Calculated properties

Within r2SCAN+U, CaTi2O4-type MgCr<sub>2</sub>O<sub>4</sub> is found to have a mean on site force constant (Mg) of 134 N/m, a mean on site force constant (Cr) of 370 N/m and a mean on site force constant (O) of 233 N/m.
Within r2SCAN, NaAlW<sub>2</sub>O<sub>8</sub> (space group C2/c, No. 15) is found to have a mean on site force constant (Na) of 39 N/m, a mean on site force constant (Al) of 289 N/m, a mean on site force constant (W) of 1087 N/m and a mean on site force constant (O) of 307 N/m.
Within r2SCAN, AsKP2Zn4 (space group R-3m) is found to have a mean on site force constant (K) of 35 N/m, a mean on site force constant (Zn) of 82 N/m, a mean on site force constant (As) of 92 N/m and a mean on site force constant (P) of 149 N/m.
AgCd<sub>2</sub>GaSe<sub>2</sub>S<sub>2</sub> (space group Cm, No. 8) was studied in r2SCAN+rVV10, where its mean on site force constant (Ag) equals 45 N/m, its mean on site force constant (Cd) equals 103 N/m, its mean on site force constant (Ga) equals 139 N/m, its mean on site force constant (Se) equals 134 N/m and its mean on site force constant (S) equals 120 N/m.
Within r2SCAN+rVV10, YAsTe (space group Pnma, No. 62) is found to have a mean on site force constant (Y) of 116 N/m, a mean on site force constant (As) of 108 N/m and a mean on site force constant (Te) of 103 N/m.
AgBiW<sub>2</sub>O<sub>8</sub> (space group I-4, No. 82) was studied in r2SCAN, where its mean on site force constant (Ag) equals 55 N/m, its mean on site force constant (Bi) equals 116 N/m, its mean on site force constant (W) equals 944 N/m and its mean on site force constant (O) equals 243 N/m.
Ba<sub>2</sub>CuOsO<sub>6</sub> (space group I4/mmm, No. 139) was studied in r2SCAN, where its mean on site force constant (Ba) equals 95 N/m, its mean on site force constant (Cu) equals 119 N/m, its mean on site force constant (Os) equals 652 N/m and its mean on site force constant (O) equals 138 N/m.
Within r2SCAN, Al<sub>4</sub>GeS<sub>7</sub> (space group Pmn2<sub>1</sub>, No. 31) is found to have a mean on site force constant (Al) of 209 N/m, a mean on site force constant (Ge) of 90 N/m and a mean on site force constant (S) of 153 N/m.
Within r2SCAN, La<sub>4</sub>Ga<sub>2</sub>O<sub>9</sub> (space group P2<sub>1</sub>/c, No. 14) is found to have a mean on site force constant (La) of 188 N/m, a mean on site force constant (Ga) of 381 N/m and a mean on site force constant (O) of 169 N/m.
Within r2SCAN+U, ZnVSF<sub>5</sub> (space group P-1, No. 2) is found to have a mean on site force constant (Zn) of 150 N/m, a mean on site force constant (V) of 460 N/m, a mean on site force constant (S) of 168 N/m and a mean on site force constant (F) of 126 N/m.
Within r2SCAN+rVV10, Cu<sub>2</sub>GaAlTe<sub>4</sub> (space group I-4, No. 82) is found to have a mean on site force constant (Cu) of 71 N/m, a mean on site force constant (Ga) of 126 N/m, a mean on site force constant (Al) of 136 N/m and a mean on site force constant (Te) of 135 N/m.
Co<sub>3</sub>InN (space group Pm-3m, No. 221) was studied in r2SCAN, where its mean on site force constant (Co) equals 159 N/m, its mean on site force constant (In) equals 156 N/m and its mean on site force constant (N) equals 247 N/m.
CaAg (space group Cmcm, No. 63) was studied in r2SCAN, where its mean on site force constant (Ca) equals 48 N/m and its mean on site force constant (Ag) equals 49 N/m.
Within r2SCAN, LaTiSbO<sub>6</sub> (space group P312, No. 149) is found to have a mean on site force constant (La) of 138 N/m, a mean on site force constant (Ti) of 337 N/m, a mean on site force constant (Sb) of 598 N/m and a mean on site force constant (O) of 208 N/m.
KCaBe<sub>2</sub>(BO<sub>3</sub>)<sub>2</sub>F (space group P-31c, No. 163) was studied in r2SCAN, where its mean on site force constant (K) equals 60 N/m, its mean on site force constant (Ca) equals 132 N/m, its mean on site force constant (Be) equals 263 N/m, its mean on site force constant (B) equals 646 N/m, its mean on site force constant (O) equals 364 N/m and its mean on site force constant (F) equals 112 N/m.
Within r2SCAN+U, Zn2VO(PO4)2 (space group I4cm) is found to have a mean on site force constant (Zn) of 177 N/m, a mean on site force constant (V) of 547 N/m, a mean on site force constant (P) of 1022 N/m and a mean on site force constant (O) of 351 N/m.
AgCuHgGeS<sub>4</sub> (space group I-4, No. 82) was studied in r2SCAN, where its mean on site force constant (Ag) equals 49 N/m, its mean on site force constant (Cu) equals 63 N/m, its mean on site force constant (Hg) equals 58 N/m, its mean on site force constant (Ge) equals 223 N/m and its mean on site force constant (S) equals 136 N/m.
Al2TeSe2 (space group I41md) was studied in r2SCAN+rVV10, where its mean on site force constant (Al) equals 162 N/m, its mean on site force constant (Te) equals 98 N/m and its mean on site force constant (Se) equals 146 N/m.
Ti<sub>3</sub>NbC<sub>4</sub> (space group Cmmm, No. 65) was studied in r2SCAN, where its mean on site force constant (Ti) equals 256 N/m, its mean on site force constant (Nb) equals 298 N/m and its mean on site force constant (C) equals 248 N/m.
Within r2SCAN, TiSi2-type RuAl<sub>2</sub> is found to have a mean on site force constant (Ru) of 240 N/m and a mean on site force constant (Al) of 172 N/m.
Within r2SCAN, Al<sub>2</sub>(CN<sub>2</sub>)<sub>3</sub> (space group R-3c, No. 167) is found to have a mean on site force constant (Al) of 241 N/m, a mean on site force constant (C) of 945 N/m and a mean on site force constant (N) of 568 N/m.
Within r2SCAN+rVV10, Ba<sub>2</sub>MgZrSe<sub>5</sub> (space group Cmc2<sub>1</sub>, No. 36) is found to have a mean on site force constant (Ba) of 72 N/m, a mean on site force constant (Mg) of 103 N/m, a mean on site force constant (Zr) of 120 N/m and a mean on site force constant (Se) of 92 N/m.
Within r2SCAN, MgZr<sub>2</sub>O<sub>5</sub> (space group Cmcm, No. 63) is found to have a mean on site force constant (Mg) of 141 N/m, a mean on site force constant (Zr) of 401 N/m and a mean on site force constant (O) of 209 N/m.
Within r2SCAN, CdSb2O6 (space group P-31m) is found to have a mean on site force constant (Cd) of 104 N/m, a mean on site force constant (Sb) of 597 N/m and a mean on site force constant (O) of 239 N/m.